Computed values

Crystal, System, Method, Remark, Result
Fd-3m diamond containing 5.5×10²¹ cm⁻³ of substitutional B (3.12% of all C sites), "periodically repeated neutral dopants, lattice constants fixed at the undoped r2SCAN values, no SOC", HSE06 on r²SCAN geometries, not checked against measurements, Fermi level below the valence band edge (undoped host with as many holes in rigid bands) 0.831 eV; density of states at the Fermi level (undoped host with as many holes in rigid bands) 1.1e+22 per eV per cm³
zincblende ZnS(110) surface with one H₂S adsorbed per surface Zn atom and 1/3 of the molecules dissociated to SH + H, "band of the bend of SH bonded to three Zn (the higher in wavenumber of 2 such; one mode per cell) at the reacting site before the step S-H* + HfCl4 → S-HfCl3* + HCl, lateral cell size 1.2 nm²", rev-vdW-DF2, -, harmonic wavenumber 597 cm-1
non-crystalline In–Ga–Zn oxide with [In]:[Ga]:[Zn] = 2:1:2, "O atom (of a hydroxyl; neighbours Zn at 1.94 Å (which has 4 O), In at 2.06 Å (5 O); H at 0.987 Å; 0.99 Å from the defect) at interstitial H (charge +1; as a hydroxyl; nearest metals Zn at 2.5 Å, In at 2.7 Å, Zn at 2.7 Å, In at 2.8 Å and In at 3.5 Å)", r²SCAN with half a core hole, such values missed their lab check; a learned potential made the glass; includes a lasting rearrangement of the glass, shift of the onset of the O K-edge absorption (relative to the same atom without the defect) 2.27 eV; shift of the centroid of the O K-edge absorption (relative to the same atom without the defect) 1.67 eV
gas-phase ion-pair formation e⁻ + Mo(C2Me2)(CO)5 → Mo(CO)5⁻ + MeC≡CMe⁺ + e⁻, C2Me2: 2-butyne, PBE0-D3(BJ)//ωB97X-D3(BJ), not checked against measurements, thermochemical threshold energy at 0 K 8.21 eV
an O vacancy near the interface of amorphous Al2O3 on SnO(001), "6.1 Å into the amorphous Al2O3 from interface 2, at a site bonded to 3 Al, Fermi level at the VBM of SnO, against O2 molecules", HISS, one site in one model; not converged with the cell's size; not checked against measurements, formation energy (charge 0) 6.26 eV
"amorphous SiO2 of ordinary density, built by bond switching", "one NO molecule, at one cell's bottleneck, in a ring of 7 Si and 7 O atoms, centred 2.3 Å from the nearest atom of the undisturbed glass, closest contact N to O 2.52 Å", transition-state theory on r²SCAN+rVV10, not checked against measurements; the glass is a bond-switching model; the search can miss sites where the gas takes an electron or reacts; uncertain by an order of magnitude or more; a real film may be far more permeable, "log10 of the permeability in mol/(m s Pa) (that cell's, dilute gas, 25 °C) -28.2; log10 of the permeability in mol/(m s Pa) (that cell's, dilute gas, 200 °C) -23.6; log10 of the permeability in mol/(m s Pa) (that cell's, dilute gas, 400 °C) -21.2; log10 of the permeability in mol/(m s Pa) (that cell's, dilute gas, 900 °C) -18.7"
CH₂OH(ads) on Ru(101̄5) with an initial acetylacetonate coverage of 1.8 per nm², "1.69 nm² cell, acac: acetylacetonate", rev-vdW-DF2, -, net Bader charge on the adsorbate -0.15 e; work function change on adsorption 0.01 eV; highest harmonic wavenumber of the adsorbate 2985 cm-1
a 6-atom Sn cluster on bare TiC(100), "lowest form found, unreacted with the surface", DFT-PBEsol, "the same calculation in r2SCAN+rVV10 missed its lab check; a larger cell may hold a lower, longer shape; the program warned about an electronic state", binding energy per atom against free atoms (positive if bound) 3.98 eV
clean anatase TiO₂(101), "O atom (bonded to C and Al, and to Ti of the surface) of intact adsorbed AlMe2(OiPr), θ = 0.86 nm⁻²", HSE06 ΔSCF on r²SCAN+rVV10 geometries, not checked against measurements, core-level O 1s binding-energy shift (relative to O bonded to C and Al in gaseous AlMe2(OiPr)) 0.06 eV
amorphous In-Ga-Zn oxide (In:Ga:Zn = 3:1:1), "O atom (bonded to 2 In and 1 Ga; to 3 In and 1 Ga without the defect; 3.18 Å from the defect) at interstitial H (charge +1; as a hydroxyl; nearest metals Zn at 2.3 Å, Zn at 2.5 Å, In at 2.6 Å, In at 2.8 Å and In at 2.8 Å)", DFT-r2SCAN, such values missed their lab check; a learned potential made the glass; includes a lasting rearrangement of the glass, quadrupole coupling C_Q of ¹⁷O 4.64 MHz; field-gradient asymmetry η 0.51
"anatase TiO₂:In,W (2 In and 1 W at Ti sites, 16-formula-unit cell)", "lowest-energy configuration found, zero stress, space group C2", DFT-PBEsol, not checked against measurements, "lowest zone-center optical phonon (48-atom cell, no LO-TO splitting) 54 cm-1; highest zone-center optical phonon (48-atom cell, no LO-TO splitting) 885 cm-1"
near-interface Si vacancy in Si₂N₂O/Si(001), "in Si, d = 5.0 Å from interface 2, site CN = 4 (Si), EF − EV(Si) = 0, referenced to Si", DFT-HSE06, one site in one model; a nearby site is lower; a lower state of another sort isn't counted; its rebonding leaves an atom further out short of a bond; not converged with the cell's size; not checked against measurements, formation energy (charge +1) 3.30 eV
Al substituting for Mo at the coincidence interface of tetragonal MoSi2(110) with N-terminated WC-type TaN(0001), "one solute atom per 0.71 nm², matched at 4:9 surface cells, rotated by 0.1°, TaN strained by 2.8% and 2.5%", DFT-r2SCAN, "not checked against measurements; an idealized interface, with no sites tried inside the TaN; a lower, rearranged form isn't counted; may not be fully relaxed; the host has moments that may be an artifact; the fracture surfaces are metastable", free-surface segregation energy from a substitutional site in bulk MoSi2 (negative if bound) (solute on the TaN fracture surface) -5.96 eV
a-HfO₂/a-InGaZn₄O₇ stack, O atom (bonded to 1 H at 0.97 Å and 2 Hf at 2.13 to 2.18 Å; bonded to the added H; 4.4 Å into the amorphous HfO2 from the interface) at an O vacancy with added H (charge +3; 5.1 Å into the amorphous HfO2 from the interface) in a stack, PBEsol ΔSCF on HSE06 geometries, atoms' shifts narrowly missed their lab check; one small model of the interface; includes a wider rearrangement of the stack; atoms move off their sites; the passivant doesn't stay bonded at the defect; the defect has rebonded away from its first site, core-level O 1s binding-energy shift (relative to the mean line inside the amorphous HfO2 without the defect) 1.97 eV; initial-state part of the O 1s shift (relative to the mean line inside the amorphous HfO2 without the defect) 1.24 eV; final-state (screening) part of the O 1s shift (relative to the mean line inside the amorphous HfO2 without the defect) 0.73 eV
amorphous In-Zn mixed oxide with a molar In-to-Zn ratio of 1:1, "In atom (bonded to 5 O; 2.88 Å from the defect) at an O vacancy holding one H (charge +1; as H on metal; the missing O was bonded to 3 In and 1 Zn; nearest metals Zn at 1.8 Å, In at 2.2 Å, In at 2.3 Å, In at 2.8 Å and In at 2.9 Å)", LAK on r²SCAN geometries, "such values missed their lab check, which had only other elements; a learned potential made the glass", quadrupole coupling C_Q of ¹¹⁵In 78 MHz
amorphous GeSe2, "reaction Ge-Se + H2S → Ge-SH + H-Se of one molecule with one Ge-Se bond, at one 2.39 Å bond picked as typical, with the attacked Ge bonded to 4 Se, and the leaving Se to 2 Ge at an angle of 80° to the bond, at the transition state", r²SCAN+rVV10, a learned potential made the glass, imaginary wavenumber with the rest of the glass held still 87 cm-1; distance from the attacked Ge to the leaving Se 2.99 Å; distance from the attacked Ge to the molecule's S 2.40 Å; distance from the molecule's S to the transferred H 1.40 Å; distance from the leaving Se to the transferred H 2.21 Å